Simulation summary

[r2SCAN] AlCaGa2 [Pnma, No. 62]: single-crystal elastic constant C11 = 106 GPa, single-crystal elastic constant C12 = 30.7 GPa, single-crystal elastic constant C13 = 34.2 GPa, single-crystal elastic constant C22 = 120 GPa, single-crystal elastic constant C23 = 24.0 GPa, single-crystal elastic constant C33 = 133 GPa
[r²SCAN+rVV10] FeSe4Ta [Pmn2_1, No. 31]: volume = 20.9 Å³ per atom